Computed values

optB88-vdW//rev-vdW-DF2 run on CH2C(C)CH2O* → CH2C(C)CHO* + H* on Ru(10-15) (remark: the same calculation in rev-vdW-DF2 missed its lab check) finished: intrinsic activation energy of the surface step, from the adsorbed reactant = 0.81 eV